Simulation summary

compound & space group & case & theory & remark & result \\
\hline
gaseous PtCl4 & - & name: platinum tetrachloride & B2GP-PLYP-D3(BJ)//ωB97X-D3(BJ) & not checked against measurements; a ground state's spin is unsure & adiabatic ionization energy (the cation is rearranged) 10.64 eV \\
hydroxylated α-Al$_2$O$_3$(0001) with 15.3 bridging OH/nm² & - & reaction O-SiMe3* + AlMe3 → O-AlMe2* + SiMe4 (inhibitor's displacement; following O-H* + SiMe3(NMe2) → O-SiMe3* + HNMe2; the grafted Si is bonded to one O of the surface), slab model with a 1.37 nm² lateral cell & rev-vdW-DF2//r²SCAN+rVV10 & not checked against measurements; a higher saddle may lie on the way; other bonds change too & activation barrier (from the adsorbed state) 2.08 eV; transition-state energy (relative to the separated reactants) 1.61 eV; reverse barrier (from the adsorbed products) 3.09 eV; overall barrier (largest rise from any state to a later one, desorption included) 2.08 eV \\
gaseous CoCp(PH3) & - & name: (cyclopentadienyl)(phosphine)cobalt & ωB97M-V//ωB97X-D3(BJ) & - & Co 3d share of the extra electron's orbital in the relaxed anion 62 %; Co 4s share of the extra electron's orbital in the relaxed anion 14 %; C 2p share of the extra electron's orbital in the relaxed anion 6 %; H 1s share of the extra electron's orbital in the relaxed anion 5 %; P 3p share of the extra electron's orbital in the relaxed anion 5 %; share of the extra electron's orbital in the relaxed anion that lies outside the free atoms' occupied shells 8 % \\
pristine Mo(110) & - & tricarbonyl(cycloheptatriene)molybdenum adsorbed on a full inhibitor layer of trimethoxy(propyl)silane (bound by Si(nPr)(OMe)3 → SiC5H13O2* + CH2O* + ½ H2; 2.0 per nm²), in-plane cell area 1.54 nm², pressure of the gas 10 Pa & transition-state theory on optB88-vdW//r²SCAN+rVV10 & not checked against measurements; it binds more strongly between the inhibitors; with estimated vibrations & log10 of the equilibrium fractional coverage by the intact molecule, ignoring reactions (250 °C) -5.9 \\
amorphous InGaZnO$_4$ quenched at 270 K/ps & - & O atom (bonded to 1 In, 2 Ga and 1 Zn; 3.21 Å from the defect) at an O vacancy (charge 0; the missing O was bonded to 1 In and 2 Zn; nearest metals Zn at 1.4 Å, In at 1.7 Å, Zn at 1.8 Å, In at 3.2 Å and Zn at 3.5 Å) & DFT (r2SCAN) & such values missed their lab check; a learned potential made the glass; the structure isn't a minimum in HSE06 & quadrupole coupling C_Q of ¹⁷O 2.51 MHz; field-gradient asymmetry η 0.52 \\
gas-phase reaction HfF4 + H2S → HfF3(SH) + HF & - & - & PBE0-D3(BJ) & not checked against measurements; the saddle lies below the separated products; the barrier from the reactants' complex may be much higher & activation enthalpy at 298 K (one step, from separated reactants) 41.7 kJ/mol; activation entropy at 298 K and 1 bar (one step, from separated reactants) -133 J/(mol K) \\
a free-standing (001) film of 8 cation layers cut from polar orthorhombic (Pca21) ZrO2 & - & polar axis c, with 1 × (OH⁻ added on the positive face and H⁺ added on the negative face) per 27 Å² cell & LDA on r²SCAN+rVV10 geometries & not checked against measurements; rough, as the bare film leaves this phase & energy change from the bare film (per pair of charges put on the faces, taking up H2O, negative if favorable) -1.935 eV \\
HfZrO$_4$ (HZO) & P$\bar{1}$ & Si substituting for Zr, ordered structure, atoms exchanged with the bulk elements & hybrid DFT (HSE06) & a hybrid suits this metal reservoir poorly; not checked against measurements & formation energy with Fermi level in mid gap 4.66 eV; most stable charge with Fermi level in mid gap 0.00 e; formation energy with Fermi level at valence band top (charge +4) 0.95 eV; formation energy with Fermi level at valence band top (charge +2) 2.20 eV; formation energy with Fermi level at valence band top (charge 0) 4.66 eV; formation energy with Fermi level at valence band top (charge -1) 9.37 eV \\
β-Si$_3$N$_4$(0001) surface with 6.0 NH$_2$/nm² and 6.0 NH/nm² & - & reaction N-SiH2(NEt2)* + NH3 → N-SiH2(NH2)* + HNEt2 (co-reactant's ligand exchange; following N-H* + SiH2(NEt2)2 → N-SiH2(NEt2)* + HNEt2; the grafted Si is bonded to one NH of the surface), slab model with a 1.50 nm² lateral cell & HSE06-D3(BJ)//r²SCAN+rVV10 & r2SCAN+rVV10 missed its lab check on barriers & activation barrier (from the adsorbed state) 1.44 eV; transition-state energy (relative to the separated reactants) 1.15 eV; reverse barrier (from the adsorbed products) 1.37 eV; overall barrier (largest rise from any state to a later one, desorption included) 1.44 eV \\
Pca2₁ HfO$_2$ with 9.38% Pb on cation sites, compensated by vacancies on 4.69% of O sites & - & zero stress, single Hf$_{29}$Pb$_3$O$_{61}$ SQS, single domain, axis 1 ∥ long axis, axis 3 ∥ P (fluorite reference) & r²SCAN+rVV10 & not checked against measurements & piezoelectric constant d33 -2.0 pm/V; piezoelectric constant d31 -4.4 pm/V; piezoelectric constant d32 -4.7 pm/V; piezoelectric constant d15 -4.4 pm/V; piezoelectric constant d24 6.0 pm/V; piezoelectric constant d33,f of a clamped film (along c) -4.51 pm/V \\
Si vacancy with added 4 H near the interface of SiO2 on Si(001) (model 3) & - & z = 3.4 Å into Si, with z = 0 at interface 1 & HISS & one site in one model; a nearby site is lower; a lower state of another sort isn't counted; includes a wider rearrangement of the stack; not checked against measurements & binding energy (positive if bound) relative to 4 free H atoms (charge 0 before and after) 12.43 eV; binding energy (positive if bound) relative to 4 free H atoms (Fermi level at the VBM of Si) 12.43 eV; binding energy (positive if bound) relative to 4 free H atoms (Fermi level at mid-gap of Si) 12.43 eV \\
the Si vacancy on Si-terminated C54 TiSi2(111) & - & top atoms shifted to the lowest form found in the cut's own cell, with a the shortest axis and c the longest & PBEsol + transition-state theory with r²SCAN vibrations & the same calculation in r2SCAN missed its lab check on pure metals' adatoms; its lowest form is 2 × Si vacancy plus Si adatom; a lower path may exist; a lower form of the defect may exist; the path runs obliquely to this direction & log10 of the defect's own diffusion coefficient in cm²/s at 300 °C (across [-110]) -8.5; log10 of the surface mass-transport diffusivity δD in cm³/s at 100 °C (across [-110], stoichiometric crystal) -27.9; log10 of the surface mass-transport diffusivity δD in cm³/s at 300 °C (across [-110], stoichiometric crystal) -21.4; log10 of the surface mass-transport diffusivity δD in cm³/s at 400 °C (across [-110], stoichiometric crystal) -19.6 \\
a-In–Ga–Zn–O with cation ratio In:Ga:Zn = 1:2:1 & - & O atom (bonded to 1 In, 1 Ga and 1 Zn at 1.84 to 2.05 Å), defect-free, melt-quenched sample 2 & LAK on r²SCAN geometries & such values missed their lab check; a learned potential made the glass & quadrupole coupling C_Q of ¹⁷O 5.31 MHz \\
L21 AlHfNi$_2$ & - & geometry optimized at the r²SCAN level & LAK + Boltzmann transport with a constant relaxation time & the same calculation in r2SCAN missed its lab check on Hall coefficients for a constant mean free path; the mean Hall coefficient's sign depends on the scattering that is assumed & ordinary weak-field Hall coefficient at 295 K (negative if electron-like) 0.245 ×10⁻¹⁰ m³/C \\
F2 adsorbed on hydroxylated rutile SnO2(110), with 4.7 terminal OH and 4.7 bridging OH per nm² & - & coverage 0.78 per nm², reacted: split into OHF (with OH from the surface, unbound) and F (on Sn), 1 F-F bond opened & ωB97M-V//r²SCAN+rVV10 & not checked against measurements; depends on the slab's thickness; other products may be lower & reactive adsorption energy from the gas (negative if exothermic) -2.08 eV \\
reaction MoCl4* + Si* → MoCl3* + SiCl* on Si-terminated hexagonal MoSi2(10-11) & - & - & harmonic transition-state theory on rev-vdW-DF2 & this method missed its lab check on barriers; the surface itself rearranges & log10 of the forward rate constant in s⁻¹ (200 °C, per site at unit coverages) 8.9; log10 of the forward rate constant in s⁻¹ (300 °C, per site at unit coverages) 9.6; log10 of the forward rate constant in s⁻¹ (400 °C, per site at unit coverages) 10.0; log10 of the backward rate constant in s⁻¹ (300 °C, per site at unit coverages) 2.0 \\
Mo substituting for Al at the Σ3 (111)[1-10] symmetric tilt grain boundary in CsCl-type NiAl & - & one solute atom per 0.57 nm² & RPBE & not checked against measurements & Rice-Wang change in the work of separation per solute atom (negative if embrittling) (solute left where the cleavage finds it) 1.11 eV \\
shorted metal-ferroelectric-metal structure of Pca2_1 Hf$_{0.5}$Zr$_{0.5}$O$_2$(111) with Ru(0001) as top and bottom electrodes & - & 8 cation planes thick, ordered alloy, hcp Ru strained to fit the film, abrupt single-domain model, polarization counted from cubic fluorite, at the interface that the polarization points toward & r²SCAN+rVV10 & not checked against measurements & areal density of contacts from the film's O to the electrode's Ru 6.6 per nm²; shortest length of contacts from the film's O to the electrode's Ru 2.04 Å; mean length of contacts from the film's O to the electrode's Ru 2.09 Å; areal density of contacts from the film's Zr to the electrode's Ru 17.7 per nm²; shortest length of contacts from the film's Zr to the electrode's Ru 2.95 Å; mean length of contacts from the film's Zr to the electrode's Ru 3.40 Å \\
Ti(CH2)(CH3)Cp2 adsorbed on N/Ti-terminated TiN(100) & - & - & optB88-vdW//rev-vdW-DF2 & the same calculation in rev-vdW-DF2 missed its lab check & formation energy (against Ti(s), CH4(g) and H2(g)) 10.90 eV \\
a-In–Ga–Zn–O with cation ratio In:Ga:Zn = 5:1:3 & - & O atom (bonded to 2 In, 1 Ga and 1 Zn; 2.27 Å from the defect) at interstitial H (charge +1; as a hydroxyl; nearest metals In at 2.3 Å, In at 2.5 Å, In at 2.6 Å, Ga at 2.6 Å and In at 3.2 Å) & HSE06 on r²SCAN geometries & such values missed their lab check; a learned potential made the glass & quadrupole coupling C_Q of ¹⁷O -3.83 MHz \\
surface reaction SiClI$_3$* → SiI$_3$* + Cl* on the Si-terminated PtSi(011) surface (axes b < a < c) & - & - & optB88-vdW//rev-vdW-DF2 & the same calculation in rev-vdW-DF2 missed its lab check; a pose with a barely broken bond is lower; the path may rise further; it probably has a faster way to split; only an estimate, as no saddle converged & activation barrier from the adsorbed reactant 0.07 eV \\
Sn_In near the a-Al$_2$O$_3$/bixbyite In$_2$O$_3$(001) interface & - & depth into In$_2$O$_3$ (bixbyite) from interface 1: 3.7 Å & TASK & one site in one model; shallow levels aren't counted & stable charge across the gap of bixbyite In2O3 1 e \\
the gas-phase ion-pair formation e⁻ + TaOCl2 → TaCl2⁺ + O⁻ + e⁻ & - & - & B2GP-PLYP-D3(BJ)//ωB97X-D3(BJ) & not checked against measurements & thermochemical threshold energy at 0 K 14.60 eV \\
a single C adatom on bare tetragonal W2N(001), of the β-Mo2N type & - & - & rev-vdW-DF2 & not checked against measurements; the adatom is metastable, as it's lower once it enters or rearranges the surface; the surface is metastable, as it has a lower form & adsorption energy from the free atom (negative if bound) -7.937 eV \\